Computed values

With transition-state theory on rev-vdW-DF2 on r²SCAN+rVV10 geometries, we obtain for a free-standing graphene membrane with a 21.8° 5-7 tilt grain boundary and one S atom (remark: not checked against measurements; bonds of the sheet break open; a lower site may be missing; the atom probably desorbs more easily than it passes; rough, by a factor of ten or more; no tunnelling) a log₁₀(k/s⁻¹) for through-sheet barrier crossing from the landing site at 25 °C of -72.4 and a log₁₀(k/s⁻¹) for through-sheet barrier crossing from the landing site at 400 °C of -25.3.
Calculations on one neon atom on suspended monolayer 1H-MoSe2 with a single top-side selenium vacancy with transition-state theory on HSE06-D3(BJ) on r²SCAN+rVV10 geometries (remark: not checked against measurements; bonds of the sheet break open; new bonds form within the sheet; rough, by a factor of ten or more; no tunnelling) yield a decadic logarithm of the sheet penetration rate (s⁻¹ per opening, from free gas at 1 bar, 25 °C) of -93.5 and a decadic logarithm of the sheet penetration rate (s⁻¹ per opening, from free gas at 1 bar, 400 °C) of -37.9.